First-principles data

According to transition-state theory on rev-vdW-DF2//r²SCAN+rVV10, the reaction C2H5S* → C2H5* + S* at a full inhibitor layer of ethanethiol (bound by EtSH → C2H5S* + ½ H2; 6.1 per nm²) on bare Cu(111) (1.48 nm² cell) (remark: r2SCAN+rVV10 missed its lab check on layers' densities and losses; a higher saddle may lie on the way; a surface atom is also pulled from its site) has a base-10 logarithm of the forward rate constant in s⁻¹ at 250 °C of 2.6. At the transition-state theory on rev-vdW-DF2//r²SCAN+rVV10 level, the reaction C2H5S* → C2H4 + S* + H* at a full inhibitor layer of ethanethiol (bound by EtSH + OH* → C2H5S* + H2O; 3.3 per nm²) on amorphous HfO2 with 6.7 OH per nm² (1.19 nm² cell) (remark: r2SCAN+rVV10 missed its lab check on layers' densities and losses; one patch of a glass that a learned potential made; the reference surface relaxed to a lower form; with estimated vibrations) shows a base-10 logarithm of the forward rate constant in s⁻¹ at 250 °C of -4.9. According to transition-state theory on rev-vdW-DF2//r²SCAN+rVV10, the reaction C8H11O3Si* + H* → C8H12O3Si at a full inhibitor layer of trimethoxy(phenyl)silane (bound by SiPh(OMe)3 + H* → SiC8H11O2* + CH4O; 2.1 per nm²) on a-SiO2 (4.1 OH/nm²) (lateral cell area: 1.45 nm²) (remark: r2SCAN+rVV10 missed its lab check on layers' densities and losses; one patch of a glass that a learned potential made; the reference surface relaxed to a lower form; the slab has a lower form; with estimated vibrations) has a base-10 logarithm of the forward rate constant in s⁻¹ at 250 °C of -2.8. According to transition-state theory on optB88-vdW//r²SCAN+rVV10, the reaction C3H7O* → C3H6 + O* + H* at a full inhibitor layer of isopropanol (bound by iPrOH → C3H7O* + ½ H2; 3.8 per nm²) on bare Ru(0001) (1.57 nm² cell) (remark: r2SCAN+rVV10 missed its lab check on layers' densities and losses; the saddle may be that of another motion; with estimated vibrations) has a base-10 logarithm of the forward rate constant in s⁻¹ at 250 °C of 4.2. At the transition-state theory on rev-vdW-DF2//r²SCAN+rVV10 level, the reaction C3H7Cl2Si* + H* → C3H8 + Cl2Si* at a full inhibitor layer of trichloro(propyl)silane (bound by Si(nPr)Cl3 + H* → SiC3H7Cl2* + HCl; 2.6 per nm²) on a-Si3N4 with 4.3 NH2/nm² and 4.3 NH/nm² (lateral cell area: 1.16 nm²) (remark: r2SCAN+rVV10 missed its lab check on layers' densities and losses; its edge-sharing tetrahedra may be unusually reactive; one patch of a glass that a learned potential made; the slab has a lower form; with estimated vibrations) shows a base-10 logarithm of the forward rate constant in s⁻¹ at 250 °C of -16.5.